Simulation summary

[r2SCAN meta-GGA] Si (#227), interstitial Al at the 90° Shockley partial, Burgers vector 1/6⟨112⟩, line along ⟨110⟩, glide plane (111), core structure: glide set, with the single-period reconstruction, one defect per 15.4 Å of line (remark: this method missed its lab check; the clean core has a lower form, which was corrected for): dislocation binding energy for a Fermi level 0.08 eV above the valence band maximum, positive if attractive = 0.92 eV, dislocation binding energy for a Fermi level 0.59 eV above the valence band maximum, positive if attractive = 1.30 eV
[dielectric-dependent r²SCAN hybrid on r²SCAN geometries] AlN (#186), N vacancy at the perfect basal screw dislocation, Burgers vector 1/3⟨11-20⟩, line along ⟨11-20⟩, core structure: shuffle set, in the middle of a six-membered ring, one defect per 12.4 Å of line (remark: the same calculation in r2SCAN missed its lab check in Si): binding energy to the dislocation in charge state +1 (positive = attractive) = 1.34 eV